Formula	Case	Theory	Remark	E_seg,min (from a bulk Rh interstitial site, negative if bound) [eV]
C at the Σ7 (321)[-111] symmetric tilt grain boundary in fcc Rh	one solute atom per 0.81 nm²	RPBE	the same calculation in r2SCAN missed its lab check	-0.36
O segregant at the N-terminated Rh(111)/TiN(111) coincidence interface	A = 1.00 nm² per solute, coincidence lattice of 16:13 surface meshes, azimuthal rotation 13.9°, TiN strained by -0.4% and -0.4%	r2SCAN	not checked against measurements; an idealized interface, with no sites tried inside the TiN	-1.21